First-principles data

CH₃NHCH₂CH₂N(CH₃)CH₃ adsorbate on NiAl(100), Al-terminated
functional: optB88-vdW//rev-vdW-DF2
remark: the same calculation in rev-vdW-DF2 missed its lab check on binding energies
G_ads (harmonic), 10 Pa, 200 °C: -0.56 eV
G_ads (harmonic), 10 Pa, 300 °C: -0.24 eV
G_ads (harmonic), 10 Pa, 400 °C: 0.08 eV